DFT results

MgMn2Hg2Te5 [Cm]
functional: r²SCAN
hole mass (harmonic mean over directions): 0.182 m_e
largest spin moment on one atom: 4.415 μB

CoNiGa2 [P4/mmm, no. 123], P4/mmm atomic arrangement with 33% mixed pairs
functional: MACE-MPA-0 (machine-learned potential)
remark: doubtful: it relaxed to a cell whose proportions differ from the given one's by over 8%
energy relative to the P4/mmm order with 11% unlike pairs: 2.161 meV/atom

SrI2 [R-3m, no. 166]
functional: LDA
bulk modulus: 17 GPa

CrS [P63/mmc, no. 194]
functional: LDA
remark: not the ground state; doubtful: it relaxed to a cell whose proportions differ from the given one's by over 8%
density of states within about 0.2 eV of the Fermi level: 1.252 states/eV per atom
mean Fermi velocity: 2.750 10⁵ m/s
largest spin moment on one atom: 0.000 μB
observed: CrS (monoclinic, C2/c): ordered moment = 3.4 μB (for Cr, neutron diffraction)

Co4Ni5Pt [Amm2, no. 38]
functional: r²SCAN
formation energy: 0.0 eV/atom

Ag2HfSO6 [Fm-3m], at 5 GPa
functional: r²SCAN
volume: 10 Å³/atom

Mn2CoGe [P4/mmm, no. 123]
functional: optPBE-vdW
remark: without LO-TO splitting
highest zone-center phonon frequency: 298 cm-1

Co3PtCu4 [P2/m, no. 10], -0.8% (001) biaxial strain
functional: PBEsol
net magnetic moment: 0.6 μB/atom

V3Te2Se2 [C2/m, no. 12], ferromagnetic
functional: HSE06
net magnetic moment: 0.3 μB/atom

TaV2CrN4 [R3m, no. 160]
functional: r²SCAN
volume: 10 Å³/atom

Sc2PdSi2 [C2/m, no. 12]
functional: PET-OMAD-S (machine-learned potential)
volume: 17 Å³/atom

Cs2NaVClF5 [I4mm], spins alternating (110) planes
functional: HSEsol
computed band gap: 3.5 eV

OsF2I2 [Cmmm, no. 65]
functional: HSE06
net magnetic moment: 0.0 μB/atom

Ca3Fe2O4Cl2 [I4/mmm], on the lattice of Sr3Fe2O4Cl2
functional: r²SCAN+rVV10
density of states within about 0.4 eV of the Fermi level: 0.178 states/eV per atom
spin polarisation near the Fermi level: -57.85 %
largest spin moment on one atom: 3.451 μB

WNi7 [P-6m2, no. 187]
functional: vdW-DF
density of states within about 0.2 eV of the Fermi level: 0.993 states/eV per atom

Ti3NbRu2 [P4/mmm], on the lattice of Ti3NbCo2
functional: r²SCAN
density of states within about 0.2 eV of the Fermi level: 0.566 states/eV per atom
shear modulus (Hill average): 102.6 GPa
Young's modulus (Hill average): 270.0 GPa
elastic constant C11: 447.8 GPa
elastic constant C12: 167.1 GPa
elastic constant C13: 161.4 GPa

ordered SnSe0.25S0.75 [Pm, no. 6]
functional: r²SCAN
volume: 26 Å³/atom

La3NiN3 [P4/mmm, no. 123]
functional: rSCAN
density of states within about 0.2 eV of the Fermi level: 0.356 states/eV per atom

Np2Te5 [P42/nmc, no. 137], uniaxially strained by +1.5% along [110], zero transverse strain
functional: HSE06
density of states within about 0.4 eV of the Fermi level: 0.544 states/eV per atom
spin polarisation near the Fermi level: 47.26 %
largest spin moment on one atom: 3.724 μB

WMo2VO8 [P2/m, no. 10]
functional: r²SCAN
density of states within about 0.4 eV of the Fermi level: 0.486 states/eV per atom

TiTa2Ge6 [C222, no. 21], uniaxially strained by +2.4% along [001], zero transverse strain
functional: PBEsol
remark: doubtful
energy relative to the unstrained cell: 9.915 meV/atom

K2CdSiTe4 [Fmm2, no. 42]
functional: PET-OMAD-S (machine-learned potential)
volume: 32 Å³/atom

TiAgZn2 [Fm-3m, no. 225]
functional: PBEsol+SOC
elastic constant C44: 82.55 GPa
Poisson's ratio (Hill average): 0.325
longitudinal speed of sound in a polycrystal: 4.854 km/s
transverse speed of sound in a polycrystal: 2.471 km/s
elastic Debye temperature: 335.5 K

MgCdZnHgS4 [I-4, no. 82]
functional: PBEsol
computed smallest direct gap: 1.279 eV

DyRuNi [Imma, no. 74], -1.2% (100) biaxial strain
functional: PBEsol
remark: doubtful: the cells may be in different spin or electronic states, so their differences needn't come from the stated change
net magnetic moment: 1.6 μB/atom

ordered Sb2S0.5Se2.5 [C2/m, no. 12], -1.2% (001) biaxial strain
functional: r²SCAN
volume: 29 Å³/atom

TaNbCo4Mo2 [P-4m2], +1.5% biaxial strain in the (001) plane
functional: PBEsol
density of states within about 0.2 eV of the Fermi level: 1.313 states/eV per atom
energy relative to the unstrained cell: 2.896 meV/atom
mean in-plane stress, positive in tension: 2.930 GPa

β-PbO [Pbcm], +2% uniaxial strain along [010], other dimensions held
functional: r²SCAN+rVV10
median energy of the optical transitions: 5.308 eV
energy relative to the unstrained cell: 0.700 meV/atom
uniaxial stress, positive in tension: 0.912 GPa

MgHg2Zn2Te5 [C2221, no. 20]
functional: revPBE0
computed band gap: 1.8 eV

Li2GeO3 [Imm2, no. 44]
functional: PBEsol
mean electron effective mass: 0.47 m_e

scheelite-type LuVO4 [I41/a, no. 88], +1.6% (001) biaxial strain
functional: PBEsol
energy relative to the unstrained cell: 4.885 meV/atom
mean in-plane stress, positive in tension: 4.514 GPa

NiAu2 [Cmmm, no. 65], atomic ordering with Amm2 symmetry
functional: PBEsol+DMFT
largest lasting moment of a d shell in the paramagnet: 0.478 μB
largest instantaneous moment of a d shell: 1.010 μB
mass enhancement of the quasiparticles: 2.724